Q: What does r2SCAN meta-GGA give for interstitial Si near the interface of Si4O5N2 on Si(001) (1.2 Å into the Si from interface 1, bonded to 1 N + 1 O + 1 Si at charge +2, bonded to 1 N + 3 Si at charge 0) (remark: one site in one model; a metastable level in HSE06; the same calculation in HSE06 missed its lab check)?
A: The transition level above valence band of Si (+2/+1) is 0.12 eV and the transition level above valence band of Si (+1/0) is 0.11 eV.

Task: estimate the r2SCAN meta-GGA result for one Ge atom inserted into an a-C:H network containing 36% hydrogen (charge 0 e, most stable site in each amorphous cell, cell-averaged) (remark: this method missed its lab check; the glass is a bond-switching model).
Answer: distance from Ge to its nearest atom 1.81 Å

Q: What does r2SCAN+rVV10 give for Cl-covered ZrN(100) at a coverage of 7.2 Cl atoms/nm², starting from the clean surface (lateral cell area of 0.84 nm²)?
A: The mean Bader charge (added Cl bonded to 1 Zr) is -0.62 e and the mean Cl-Zr bond length (added Cl bonded to 1 Zr) is 2.373 Å.

Q: What does HSE06 on r2SCAN geometries give for the recoil ejection of Br from the surface of m-HfO$_{2}$(-111) bearing 2.3 nm⁻² terminal and 2.3 nm⁻² bridging OH, then with Br substituted for OH at 0.8 nm⁻² (outermost surface Br, 3-fold coordinated to Hf, kicked straight out along the normal, lateral cell area 1.31 nm², 0 K) (remark: not checked against measurements)?
A: The frozen-atom removal energy (to take neutral Br far away with every atom frozen) is 4.92 eV.

Task: estimate the DFT-LDA result for WSSe bilayer undergoing AbA BcB → AbA CaC interlayer sliding, layers Se-W-S (lower) and S-W-Se (upper) counted from the bottom (ε$_{xx}$ = ε$_{yy}$ = -2%, atomic planes listed from the bottom, A/B/C for anions and a/b/c for cations) (remark: not checked against measurements).
Answer: lattice constant (fixed at the lone layer's with this strain) 3.127 Å, change in the electrostatic potential step (vacuum above minus below) 175.2 mV, switchable 2D polarization (half the magnitude of the change in the vertical dipole per area) 0.775 pC/m, sliding barrier 17.87 meV per unit cell, sliding barrier per area 2.111 meV/Å² and peak interlayer shear stress 600 MPa

Q: What does ωB97X-D3(BJ) give for gaseous Ir(SiHCl2)(cod) (cod: 1,5-cyclooctadiene)?
A: The dipole moment is 3.46 D.

Task: estimate the ωB97M-V//ωB97X-D3(BJ) result for the gas-phase dissociation MoCl2(NCMe)2⁻ (rearranged) → MoCl2(NCMe)⁻ + MeCN (NCMe: acetonitrile) (remark: not checked against measurements; the ion may have a lower form; a ground state's spin is unsure).
Answer: dissociation energy at 0 K 0.63 eV

Task: estimate the r2SCAN with half a core hole result for an O atom (neighbours Ga at 1.81 Å (which has 4 O), Ga at 1.82 Å (4 O), In at 2.13 Å (6 O)) in amorphous oxide of In and Ga in the atomic ratio 1:5 (quenched structure 4, no defects, broadening of 1 eV, energy axis shifted so the ZnO peak matches experiment) (remark: not checked against measurements; a learned potential made the glass).
Answer: peak cross-section of the O K-edge absorption (1st of 2 peaks) 0.83 Mb and peak cross-section of the O K-edge absorption (2nd of 2 peaks) 1.33 Mb